* wurtzite AlN, Be_Al–Be_Al pair, charge -1, spin 1/2, about Cs symmetry, nucleus: N with 1 Be at 1.71 Å and 3 Al at 1.88 Å, 3.22 Å from the atom with the most spin: r²SCAN on HSE06 geometries ¹⁴N quadrupole coupling constant e²qQ/h -0.32 MHz, atomic spin population (Voronoi partitioning) 0.021 electrons